r²SCAN + harmonic transition-state theory gives V_O near an interface of the Al-doped HfO2/SiO2/Si(001) stack (2.3 Å into the amorphous SiO2 from interface 2, the first interface of SiO2 with HfO2, total charge 0, reaction: Si-Si + H2 → Si-H + H-Si) (remark: one path at one site in one model; only H's modes are counted; no tunnelling; not checked against measurements) a hydrogen-to-deuterium isotope effect on the forward reaction rate at 125 °C of 1.8, a hydrogen-to-deuterium isotope effect on the forward reaction rate at 400 °C of 1.9, a kinetic isotope effect on the reverse rate constant, k_H/k_D, at 125 °C of 2.7 and a kinetic isotope effect on the reverse rate constant, k_H/k_D, at 400 °C of 1.9.
r²SCAN+rVV10 + harmonic transition-state theory gives near-interface V_O, amorphous HfO2 on 1L WSe2 (1.5 Å into the amorphous HfO2 from interface 2, total charge +1, reaction: H in the O vacancy → the vacancy + H on a nearby anion) (remark: one path at one site in one model; may include a change elsewhere in the stack; only H's modes are counted; no tunnelling; not checked against measurements) a hydrogen-to-deuterium isotope effect on the forward reaction rate at 125 °C of 1.8, a hydrogen-to-deuterium isotope effect on the forward reaction rate at 400 °C of 1.6, a kinetic isotope effect on the reverse rate constant, k_H/k_D, at 125 °C of 5.1 and a kinetic isotope effect on the reverse rate constant, k_H/k_D, at 400 °C of 2.8.